A neutral V_Pd center in PdSn2 (space group Fm-3m) (24-atom cell, Sn-rich growth conditions) was studied in r²SCAN+D3(BJ), where its energy of formation equals 0.59 eV.